Calculated properties

r²SCAN+rVV10 predicts that a surface O atom (bonded to 3 W, and to Mo of the adsorbate; 0.1 Å above the adsorbate-free surface's top heavy atom) beside the adsorbed product of the step MoO2Cl2 → MoO2Cl* + Cl* on W(110) with half a monolayer of O adsorbed at three-fold hollows in a (2×1) pattern (surface coverage 0.88 nm⁻²) (remark: the product may have lower forms) has a shortest O–W bond of 2.08 angstrom, a longest O–W bond length of 2.15 angstrom and a substrate–adsorbate bond distance d(O–Mo) of 2.20 angstrom.